* the reaction CH3CH* → CH3* + CH* on Rh(211): rev-vdW-DF2 (remark: this method missed its lab check) activation energy from the adsorbed reactant 0.89 eV
* cubic TiSrO3, Ta atom occupying a Sr lattice site (TaSr): HSE06 + a hydrogenic model with r2SCAN's band mass (remark: spin-orbit coupling matters here, and is left out; less sure for a partly filled d or f shell; the host's gap is unsure) (2+/3+) level relative to the valence band maximum 3.33 eV, (2+/3+) level's depth below the conduction band minimum 0.00 eV, (+/2+) level relative to the valence band maximum 3.33 eV, (+/2+) level's depth below the conduction band minimum 0.00 eV, (0/+) level relative to the valence band maximum 3.33 eV, (0/+) level's depth below the conduction band minimum 0.00 eV